DFT results

PBEsol+D3(BJ) predicts that SnAl2CaO6 [R-3] (at p = 3 GPa) has a computed bandgap of 4.1 eV.

DFT (PBEsol) predicts that Ir3Ge7 [Im-3m] (-1% uniaxial deformation along [001]) has a computed bandgap of 0.0 eV. When unstrained Ir3Ge7 (Im-3m) is measured, the band gap is 0 eV (a metal, no gap).

DFT (PBE) predicts that CoAgGa2 [Amm2] has a ρ_calc of 7.438 g/cc, an average nearest-neighbor distance ⟨d_NN⟩ of 2.489 angstrom, a lattice constant a of 3.965 angstrom, a unit-cell parameter b of 2.711 angstrom, a cell length c of 12.72 angstrom and an average of the 2 shortest interatomic distances from the Ga site of 2.424 angstrom.

PET-MAD-S 1.6 (machine-learned potential) predicts that Ga4AsP3 [P-43m] has a V/N of 21 Å^3/atom.

revTPSS gives WMoN2 [P-3m1] (+0.75% shear strain between [1-100] and [0001]) a density of states N(E) averaged over approximately E_F ± 0.2 eV of 0.430 states/eV per atom and a ⟨v_F⟩ of 7.457 10⁵ m/s.

PET-MAD-S 1.6 (machine-learned potential) gives h-scandium nitride [P63/mmc] an E_form of -2.1 eV per atom. As measured, ScN (Fm-3m) has a formation enthalpy of -313.8 kJ/mol (298.15 K).

PET-OMAD-S (machine-learned potential) predicts that PbSnSSe [R3m] has a Hill shear modulus of 24.66 GPa, a Young's modulus (Voigt–Reuss–Hill average) of 63.97 GPa, a C11 of 85.13 GPa, a C12 of 29.94 GPa, a C13 of 43.81 GPa and a C33 of 67.26 GPa.

rVV10 gives ordered GaTe0.25Se0.25S0.5 [P3m1] a V/N of 25 Å^3/atom.